Simulation summary

- oxygen vacancy (V_O) in amorphous indium gallium zinc oxide with In:Ga:Zn = 2:1:1, sample #1, 171 atoms: DD-PBE0 + transition-state theory with r2SCAN prefactors (remark: a learned potential made the glass; not checked against measurements; corrected for the glass's own relaxation) common logarithm of the defect's diffusion coefficient in cm² s⁻¹, charge state +2, 100 °C -20.5, common logarithm of the defect's diffusion coefficient in cm² s⁻¹, charge state +2, 200 °C -16.3, common logarithm of the defect's diffusion coefficient in cm² s⁻¹, charge state +2, 300 °C -13.5, common logarithm of the defect's diffusion coefficient in cm² s⁻¹, charge state +2, 400 °C -11.5